First-principles data

rhombohedral BiAsFeAlO6 [No. 146]
functional: LDA+U
remark: doubtful: it includes the strain energy of another functional's geometry
ΔE_mix vs. R3 Bi2FeAlO6 and R3 As2FeAlO6: 37.13 meV atom⁻¹